* Nb2W2S5Se3 (P1, triclinic), P_Se defect (site 1 of 3), substitution level 1/6: optB88-vdW DOS near E_F (about ±0.4 eV) 0.535 states/eV per atom
* RuNiGe4 (I4/mcm, tetragonal), Ga_Ge defect, dopant: Ga, 3.12%: DFT-PBEsol DOS near E_F (about ±0.4 eV) 0.408 states/eV per atom
* Y6BiP2Te3 (P-1, triclinic), neutral V_Y defect (next to 1 Bi, 2 P and 3 Te), 36 atoms per supercell: DFT-PBEsol (remark: doubtful: the average over energy may be far from the value at the Fermi level itself, and can even change the other way) DOS near E_F (about ±0.4 eV) 0.315 states/eV per atom
* V2Bi (I4/mmm): DFT-PBEsol DOS near E_F (about ±0.4 eV) 0.803 states/eV per atom
* HfSn2S2Te3Se (P1): TM DOS near E_F (about ±0.4 eV) 0.360 states/eV per atom
* Y2BiO2 (I4/mmm), Hf substituting for Y, 1 in 10: DFT-PBEsol DOS near E_F (about ±0.4 eV) 0.131 states/eV per atom
* AuAg3 (I4/mmm, tetragonal), Hg_Au defect, substitution level 1/8: MN12-L DOS near E_F (about ±0.4 eV) 0.262 states/eV per atom
* Ta2V2N3 (Fmmm, orthorhombic): DFT (r2SCAN) DOS near E_F (about ±0.4 eV) 0.523 states/eV per atom
* YCuSi (P-6m2, hexagonal), neutral Cu_Y defect, 36 atoms per supercell: BEEF-vdW DOS near E_F (about ±0.4 eV) 0.587 states/eV per atom
* La2AsBi (R-3m): DFT-PBEsol (remark: doubtful: the average over energy may be far from the value at the Fermi level itself, and can even change the other way) DOS near E_F (about ±0.4 eV) 0.242 states/eV per atom
* RhPdCuAl (F-43m), neutral Rh-on-Pd antisite, 32-atom cell: DFT (r2SCAN) DOS near E_F (about ±0.4 eV) 0.455 states/eV per atom
* Hf2MnCo3 (R-3m, rhombohedral), neutral V_Hf defect, 24 atoms per supercell: hybrid DFT (HSE06) DOS near E_F (about ±0.4 eV) 0.448 states/eV per atom, spin polarisation in the vicinity of the Fermi level -5.68 %, net spin magnetisation per cell 25.86 Bohr magnetons, maximum spin magnetic moment on a single atom 3.417 Bohr magnetons